Calculated properties

We ran B2GP-PLYP-D3(BJ)//ωB97X-D3(BJ) on the gas-phase dissociation SnMe3(SiH3) → SnMe2(SiH3) + CH3 (remark: not checked against measurements) and found that its bond dissociation energy (BDE) at 0 K is 2.84 eV.

When RhZrP (Pnma) (crystal structure from r2SCAN, cell edges b, a, c in order of increasing length) is calculated with r²SCAN + Boltzmann transport with a constant relaxation time (remark: this method missed its lab check on Hall coefficients for a constant mean free path; its Fermi surface is small, so slight doping could change this greatly; the mean Hall coefficient's sign depends on the scattering that is assumed), the ordinary low-field Hall coefficient R_H for B ∥ a at 295 K (negative for electrons) is -135 ×10⁻¹⁰ m³/C, the ordinary R_H at 295 K (H ∥ b, low-field limit, negative if electron-like) is -73.8 ×10⁻¹⁰ m³/C, the ordinary part of the weak-field Hall coefficient at 295 K for H//c (R_H < 0 if electron-like) is -31.4 ×10⁻¹⁰ m³/C and the direction-averaged ordinary low-field Hall coefficient R_H at 295 K (negative for electrons) is -79.9 ×10⁻¹⁰ m³/C.

When the gas-phase dissociative ionization e⁻ + GeCl2I2 → GeClI2⁺ + Cl + 2 e⁻ is calculated with CCSD(T)//ωB97X-D3(BJ) (remark: not checked against measurements), the thermochemical threshold at 0 K is 11.39 eV.

We ran CCSD(T)//ωB97X-D3(BJ) on the gas-phase ion-pair formation e⁻ + GaF2Br → GaFBr⁺ + F⁻ + e⁻ (remark: not checked against measurements) and found that its thermochemical threshold at 0 K is 10.30 eV.

We ran B2GP-PLYP-D3(BJ)//ωB97X-D3(BJ) on the gas-phase dissociative ionization e⁻ + MoH → Mo⁺ + H + 2 e⁻ (remark: not checked against measurements) and found that its thermochemical threshold at 0 K is 9.29 eV.

When the gas-phase ion-pair formation e⁻ + InH(OMe)2 → In(OMe)2⁺ + H⁻ + e⁻ is calculated with ωB97M-V//ωB97X-D3(BJ) (remark: not checked against measurements), the thermochemical threshold at 0 K is 9.59 eV.

When a Zn atom (bonded to 4 O at 1.93 to 2.17 Å) in amorphous GaZnO_x (Ga/Zn = 1/2) (quenched structure 1, no defects) is calculated with HSE06 on r²SCAN geometries (remark: such values missed their lab check; a learned potential made the glass), the ⁶⁷Zn quadrupolar coupling constant C_Q is 36.2 MHz.

When the Ga⁺ + Cl⁻ ion-pair channel in gas-phase electron–GaCl collisions is calculated with r²SCAN-D4//ωB97X-D3(BJ) (remark: not checked against measurements), the thermochemical threshold at 0 K is 7.39 eV.